DFT results

We ran DFT-HSE06 on the (0001) surface of Ca4Pd2Au [R-3m] (8.1 Å film) and found that its calculated band gap is 0.00 eV.

When BeZnCd8S4Te6 [Pm, No. 6] is calculated with PET-OMat-S (machine-learned potential), the energy of formation is -0.50 eV/atom.

When Sc3InAl2N6 [P-3m1] is calculated with DFT-r2SCAN, the lattice constant a is 3.117 Å and the lattice constant c is 15.12 Å.

When Rh3In [I4/mmm, No. 139] is calculated with r²SCAN+SOC, the calculated band gap is 0.00 eV.

When IrCu3 [P6_3/mmc, No. 194] is calculated with optB88-vdW, the calculated band gap is 0.00 eV.

When a (10-10)-oriented film of TaMoFe4 (roughly 8 angstroms thick) is calculated with DFT-r2SCAN (remark: doubtful), the net moment is 1.41 μB/atom.

When the (100) facet of RhAl8 [I4/mmm, No. 139] (8.4 Å slab) is calculated with HSEsol, the calculated band gap is 0.00 eV.

As measured, bulk Mn3B4 (Immm) has a band gap of 0 eV (metallic, no gap). When the (100) facet of Mn3B4 [Immm, No. 71] (4.4 Å slab) is calculated with HSE03, the calculated band gap is 0.00 eV.